DFT results

crystal	symmetry	case	lab value	functional	remark	result
NaYIn2Cl6	No. 146	fixed NaScIn2Cl6 cell	-	PBEsol	-	ε_s 15
Sn2GeSTe2	No. 156	pressurized to 2 GPa	-	PBEsol	without LO-TO splitting	highest optical phonon frequency at Γ 200 1/cm
RuSi2	No. 123	-	-	HSE06	-	atomic volume 14 Å^3/atom
CoIn	Pm-3m	on the lattice of RhIn	-	HSE06	-	calculated energy band gap 0.0 eV
LaCoNiP2	I-4m2	-1% biaxial strain in the (001) plane	-	HSE12	doubtful: it relaxed to a cell whose proportions differ from the given one's by over 8%	atomic volume 16 Å^3/atom
ScZrRuPt	F-43m	+2% biaxial strain in the (001) plane	-	PBEsol	-	density of states within about 0.2 eV of the Fermi energy 0.632 states/eV per atom; avg. Fermi velocity v_F 4.850 10⁵ m/s; average in-plane normal stress (+ tensile, − compressive) 1.508 GPa
ZnGa2Se2	No. 166	-	-	PET-OMat-S (machine-learned potential)	without LO-TO splitting	highest optical phonon frequency at Γ 292 1/cm
A15 V3Ir	-	(111) biaxial strain, ε = +3.6%	-	PET-OMAD-S (machine-learned potential)	-	strain-induced change in total energy 39.28 meV per atom; average in-plane normal stress (+ tensile, − compressive) 12.58 GPa
Pb3Ge5	No. 160	-	-	PBEsol	-	E_f 0.2 eV/atom
RbLiSe	No. 129	-	-	SCAN	-	calculated lowest direct band-gap energy E_dir 3.012 eV
LaYSeS	No. 160	-	-	MS2	-	E_f -2.1 eV/atom
InCuHgSiS4	I-4	-	-	r2SCAN	-	atomic volume 22 Å^3/atom
Mg3ZnO4	No. 47	-	-	BLYP	-	atomic volume 10 Å^3/atom
CdSbP	C2	+0.5% uniaxial strain along [100]	-	MACE-MPA-0 (machine-learned potential)	-	strain-induced change in total energy 0.064 meV per atom; σ_uniaxial (tensile > 0) 0.149 GPa
NbTa2W3	No. 10	-	-	r²SCAN+SOC	-	atomic volume 17 Å^3/atom
HfTiSe4	No. 31	-	-	PBEsol	-	Θ_D (elastic) 248.5 K
Ag2ZnTiS3Te	No. 8	-	-	MACE-MPA-0+D3(BJ) (machine-learned potential)	-	atomic volume 23 Å^3/atom
Na2KPO4	No. 121	-	-	r²SCAN+D3(BJ)-ATM	-	calculated energy band gap 5.1 eV
La3Bi6Sb2As	No. 12	-	-	HSE06	-	atomic volume 30 Å^3/atom
Y6MoO12	No. 148	uniaxial strain ∥ [11-20]: -1.5%	-	PBEsol	-	strain-induced change in total energy 1.596 meV per atom; σ_uniaxial (tensile > 0) -2.597 GPa
Ta3Pt2	No. 69	-	-	r2SCAN	-	ρ_calc 18.28 g/cc; average nearest-neighbor distance ⟨d_NN⟩ 2.740 angstrom; mean nearest-neighbour (NN) distance of platinum for a coordination number of 9 2.808 angstrom
FrGaO2	I-42d	-	-	PBEsol	-	ρ_calc 7.440 g/cc; average nearest-neighbor distance ⟨d_NN⟩ 2.172 angstrom; unit cell dimension a 5.950 angstrom; cell parameter along the c axis 8.190 angstrom; average nearest-neighbor distance at the 4-coordinate Ga site 1.856 angstrom
In4SnO8	No. 12	uniaxial strain ∥ [001]: -2.4%	-	r²SCAN+rVV10	-	strain-induced change in total energy 2.601 meV per atom; σ_uniaxial (tensile > 0) -2.393 GPa
Co4GeSi	P4/mmm	on the lattice of Pt4GeSi	-	PBEsol+DMFT	-	largest paramagnetic-state d-shell local moment at long times 0.788 μ_B; largest instantaneous d-shell moment m_inst 1.592 μ_B; quasiparticle mass renormalization 2.593
TiRhAl2	No. 187	-	-	LAK	-	density of states within about 0.2 eV of the Fermi energy 0.739 states/eV per atom; avg. Fermi velocity v_F 3.643 10⁵ m/s
AlGa3Se4F4	No. 156	-	-	rVV10	-	hole effective mass m_h* harmonically averaged over directions 0.503 m0; VRH shear modulus G 17.32 GPa; E_Hill 44.22 GPa; elastic tensor component C11 80.39 GPa; elastic tensor component C12 27.01 GPa
In2Ga2NSb3	No. 156	-	-	SCAN+rVV10	-	E_f 0.1 eV/atom
LaPtAl3	No. 107	-	-	LDA	-	density of states within about 0.2 eV of the Fermi energy 0.518 states/eV per atom
Sc2ZnO4	R3m	-	-	ωB97X	-	calculated energy band gap 9.7 eV
A-type lutetia	-	-	Lu2O3 (Ia-3): static permittivity 12.5 (polycrystal, 298 K)	PBEsol	-	ε_s 21
A15 Mo3Sn	-	-	-	PBEsol	-	E_f 0.0 eV/atom
CsGeSbBr6	No. 149	-	-	optB88-vdW	-	calculated lowest direct band-gap energy E_dir 2.741 eV